* O vacancy near the nitrided SiO2/4H-SiC interface (polar faces), 2.3 Å into the amorphous SiO2 from interface 2, the C face, (000-1), of 4H-SiC against nitrided SiO2, at a site bonded to 2 Si: r²SCAN (remark: one site in one model; not converged with the cell's size; the same calculation in HSE06 missed its lab check) transition level above valence band of 4H-SiC (+2/0) 0.59 eV